First-principles data

[PBEsol] trigonal Ag3Ca3P2As (#143), neutral P vacancy (VP) (next to 6 Ag and 3 Ca), 27-atom simulation cell: calculated ε(lowest unoccupied) − ε(highest occupied) = 0.000 eV
[r2SCAN+rVV10] triclinic AlGa5As4Sb2 (#1), Cd atom occupying a Ga lattice site (CdGa) (site 3 of 5), 1-in-10 replacement: calculated ε(lowest unoccupied) − ε(highest occupied) = 0.000 eV